First-principles data

Compound & Space group & Case & experimental value & Functional & Remark & Result \\
\hline
Zr2WCr2Mo & C2/m & - & - & DFT (r2SCAN) & - & density of states within about 0.2 eV of the Fermi level 0.555 states/eV per atom \\
CrCo₃ & Pmmm & - & - & DFT (PBEsol) & - & magnetic moment 0.46 μB/atom \\
KAgC2 & P42/mmc & - & - & PET-OMAD-S (machine-learned potential) & - & shear modulus (Hill average) 11.86 GPa; Young's modulus (Hill average) 31.18 GPa; elastic constant C11 169.9 GPa; elastic constant C12 4.39 GPa; elastic constant C13 6.79 GPa; elastic constant C33 13.42 GPa \\
C₁₇H₁₀N₅O₈Se₄ & P1̄ & - & - & HSE06+D3(BJ) & doubtful & hole mass (harmonic mean over directions) 2.250 m_e \\
V5Tl & Cmmm & - & - & r2SCAN+SOC & - & density of states within about 0.2 eV of the Fermi level 0.706 states/eV per atom \\
ZrV₅ & Cmmm & - & - & MACE-MPA-0 (machine-learned potential) & - & volume 15.1 Å³/atom \\
AlB₆As₇ & R3 & - & - & WC & - & formation energy 0.00 eV/atom \\
Rb₂NaNF₆ & Fm3̄m & - & - & hybrid DFT (HSE06) & - & formation energy -1.46 eV/atom \\
ordered Cs₀.₅K₀.₅HCl₂ & I422 & same cell size and shape as CsKH₂Br₄ & - & hybrid DFT (HSE06) & - & calculated smallest direct gap 6.163 eV \\
CaTiSeO₆ & P312 & same cell size and shape as CaGeSeO₆ & - & SevenNet-l3i5 (machine-learned potential) & - & bulk modulus 114 GPa \\
Ni₃Se & Cmcm & same cell size and shape as Pd₃Se & - & DFT (PBEsol) & - & mean distance to the nearest neighbour 2.347 Å; mean distance from the Ni site to its 2 nearest neighbours 2.438 Å \\
Sr₄AuHg₃ & Pmm2 & - & - & DFT (r2SCAN) & - & elastic Debye temperature 124.6 K \\
LaFeO3 & P4mm & - & LaFeO3 (orthorhombic perovskite, Pnma): saturation moment per atom = 0.0088 μB (single crystal, in a saturating field, weak ferromagnetic moment of canted antiferromagnet) & hybrid DFT (HSE06) & - & magnetic moment 0.00 μB/atom \\
Sb₂NaTe₄ & P3m1 & - & - & rev-vdW-DF2 & - & formation energy -0.10 eV/atom \\
Cs₂SiS₃ & C2/m & - & - & DFT (r2SCAN) & - & volume 33.7 Å³/atom \\
Rh2Pt7 & Fmmm & - & - & PET-OMat-S (machine-learned potential) & - & volume 15.3 Å³/atom \\